oxidative addition [Ir(Me-amd)(CO)] + HCl → [IrH(Me-amd)Cl(CO)] in the gas phase, Me-amd: N,N'-dimethylacetamidinate by collision theory for hard spheres 5 Å across (remark: not checked against measurements; no saddle was found, and the real rate may be far lower; may be far slower at low pressure) => upper limit to log₁₀ k at 100 °C (high-pressure limit, k in cm³ molecule⁻¹ s⁻¹) -9.4, upper limit to log₁₀ k at 200 °C (high-pressure limit, k in cm³ molecule⁻¹ s⁻¹) -9.4, upper limit to log₁₀ k at 300 °C (high-pressure limit, k in cm³ molecule⁻¹ s⁻¹) -9.3, upper limit to log₁₀ k at 400 °C (high-pressure limit, k in cm³ molecule⁻¹ s⁻¹) -9.3
homogeneous gas-phase protolytic reaction between CuCl and CH₃OH producing Cu(CH₃O) and HCl by collision-limit rate theory on ωB97M-V//ωB97X-D3(BJ) (remark: this method missed its lab check on rates; no saddle was found, and the real rate may be far lower; the pair may be trapped as a complex) => upper limit to log₁₀ k at 100 °C (high-pressure limit, k in cm³ molecule⁻¹ s⁻¹) -27.8, upper limit to log₁₀ k at 200 °C (high-pressure limit, k in cm³ molecule⁻¹ s⁻¹) -23.9, upper limit to log₁₀ k at 300 °C (high-pressure limit, k in cm³ molecule⁻¹ s⁻¹) -21.3, upper limit to log₁₀ k at 400 °C (high-pressure limit, k in cm³ molecule⁻¹ s⁻¹) -19.5
metathesis reaction CuI + AlCl₃ → CuCl + AlCl₂I in the gas phase by collision-limit rate theory on PBE0-D3(BJ)//ωB97X-D3(BJ) (remark: not checked against measurements; no saddle was found, and the real rate may be far lower; the pair may be trapped as a complex) => upper limit to log₁₀ k at 100 °C (high-pressure limit, k in cm³ molecule⁻¹ s⁻¹) -16.6, upper limit to log₁₀ k at 200 °C (high-pressure limit, k in cm³ molecule⁻¹ s⁻¹) -15.0, upper limit to log₁₀ k at 300 °C (high-pressure limit, k in cm³ molecule⁻¹ s⁻¹) -13.9, upper limit to log₁₀ k at 400 °C (high-pressure limit, k in cm³ molecule⁻¹ s⁻¹) -13.2
homogeneous gas-phase protolytic reaction between ScBr₃ and CH₃OH producing Sc(CH₃O)Br₂ and HBr by collision-limit rate theory on ωB97M-V//ωB97X-D3(BJ) (remark: this method missed its lab check on rates; no saddle was found, and the real rate may be far lower; the pair may be trapped as a complex) => upper limit to log₁₀ k at 100 °C (high-pressure limit, k in cm³ molecule⁻¹ s⁻¹) -10.2, upper limit to log₁₀ k at 200 °C (high-pressure limit, k in cm³ molecule⁻¹ s⁻¹) -10.1, upper limit to log₁₀ k at 300 °C (high-pressure limit, k in cm³ molecule⁻¹ s⁻¹) -9.9, upper limit to log₁₀ k at 400 °C (high-pressure limit, k in cm³ molecule⁻¹ s⁻¹) -9.9
metathesis reaction ZrF₄ + Al(CH₃)₃ → Zr(CH₃)F₃ + Al(CH₃)₂F in the gas phase by collision-limit rate theory on r2SCAN-D4//ωB97X-D3(BJ) (remark: not checked against measurements; no saddle was found, and the real rate may be far lower; the pair may be trapped as a complex) => upper limit to log₁₀ k at 100 °C (high-pressure limit, k in cm³ molecule⁻¹ s⁻¹) -10.9, upper limit to log₁₀ k at 200 °C (high-pressure limit, k in cm³ molecule⁻¹ s⁻¹) -10.3, upper limit to log₁₀ k at 300 °C (high-pressure limit, k in cm³ molecule⁻¹ s⁻¹) -10.0, upper limit to log₁₀ k at 400 °C (high-pressure limit, k in cm³ molecule⁻¹ s⁻¹) -9.8
metathesis reaction SnCl₂ + Zn(C₂H₅)₂ → Sn(C₂H₅)Cl + Zn(C₂H₅)Cl in the gas phase by collision-limit rate theory on ωB97M-V//ωB97X-D3(BJ) (remark: not checked against measurements; no saddle was found, and the real rate may be far lower) => upper limit to log₁₀ k at 100 °C (high-pressure limit, k in cm³ molecule⁻¹ s⁻¹) -9.6, upper limit to log₁₀ k at 200 °C (high-pressure limit, k in cm³ molecule⁻¹ s⁻¹) -9.6, upper limit to log₁₀ k at 300 °C (high-pressure limit, k in cm³ molecule⁻¹ s⁻¹) -9.5, upper limit to log₁₀ k at 400 °C (high-pressure limit, k in cm³ molecule⁻¹ s⁻¹) -9.5
homogeneous gas-phase protolytic reaction between CuCl and H₂O₂ producing Cu(OOH) and HCl by collision-limit rate theory on CCSD(T)//ωB97X-D3(BJ) (remark: the same calculation in ωB97M-V missed its lab check on rates; no saddle was found, and the real rate may be far lower) => upper limit to log₁₀ k at 100 °C (high-pressure limit, k in cm³ molecule⁻¹ s⁻¹) -24.8, upper limit to log₁₀ k at 200 °C (high-pressure limit, k in cm³ molecule⁻¹ s⁻¹) -21.4, upper limit to log₁₀ k at 300 °C (high-pressure limit, k in cm³ molecule⁻¹ s⁻¹) -19.2, upper limit to log₁₀ k at 400 °C (high-pressure limit, k in cm³ molecule⁻¹ s⁻¹) -17.6
the gas-phase oxidative addition Ru(CH3)Cp(CO) + HCl → RuH(CH3)CpCl(CO) by collision theory for hard spheres 5 Å across (remark: not checked against measurements; no saddle was found, and the real rate may be far lower; may be far slower at low pressure) => upper limit to log₁₀ k at 100 °C (high-pressure limit, k in cm³ molecule⁻¹ s⁻¹) -9.4, upper limit to log₁₀ k at 200 °C (high-pressure limit, k in cm³ molecule⁻¹ s⁻¹) -9.4, upper limit to log₁₀ k at 300 °C (high-pressure limit, k in cm³ molecule⁻¹ s⁻¹) -9.3, upper limit to log₁₀ k at 400 °C (high-pressure limit, k in cm³ molecule⁻¹ s⁻¹) -9.3